Calculated properties

HSE06 on r2SCAN geometries gives an O atom (bonded to 2 Ga and 1 Zn; 3.93 Å from the defect) at an O vacancy holding one H (charge +1; as H on metal; the missing O was bonded to 1 Ga and 3 Zn; nearest metals Zn at 1.8 Å, Zn at 1.9 Å, Zn at 2.6 Å, Ga at 3.0 Å and In at 3.4 Å) in non-crystalline InGaZnO₄ (remark: such values missed their lab check; a learned potential made the glass) a quadrupole coupling C_Q of ¹⁷O of 3.64 MHz.